HISS+SOC predicts that the (0001) surface of La2O3 in R-3c (7.7 Å film) has an electron affinity χ of 0.7 eV. Measurements on La2O3 (P-3m1) find an electron affinity of 1.9 eV. TASK predicts that the (010) face of SrInClBr2 in P21/m, no. 11 (t_film = 14.1 Å) has an electron affinity χ of 1.0 eV. r2SCAN+rVV10 gives a two-dimensional structure of TiSn4S5Se5 (remark: doubtful) an electron affinity χ of 5.7 eV. vdW-DF3-opt2 predicts that the (100) face of AgCuIn2S4 in I-42m, no. 121 (t_film = 11.3 Å) has an electron affinity χ of 5.6 eV.